BaPtZn [P-6m2] was studied in BLYP, where its frequency of the lowest Γ-point optical mode (negative values denote imaginary frequencies) equals 67.86 cm-1.
Within mBEEF, Ni₂AuCu [C2/m] (remark: doubtful) is found to have a mean density of states in a window of roughly ±0.4 eV centred on EF of 0.815 states/eV per atom.